Calculated properties

With r2SCAN meta-GGA, we obtain for rhombohedral CdInSbTe in R3m an a of 4.629 angstrom and a lattice parameter c of 22.80 angstrom. Calculations on orthorhombic Cs8LiNi11S16 in Amm2 with r2SCAN meta-GGA yield an a of 30.69 angstrom, a cell length b of 5.827 angstrom and a lattice parameter c of 10.22 angstrom.